Calculated properties

## Bi2GeO5 (Cmc21), +3% biaxial strain in the (001) plane
HSE06 hybrid DFT results
calculated band gap: 3.83 eV
observed: Bi2GeO5 (orthorhombic, Cmc21): optical gap = 3.35 eV (powder, nanostructure, from absorption edge near 370 nm, nanosheet microflowers, UV-vis diffuse reflectance)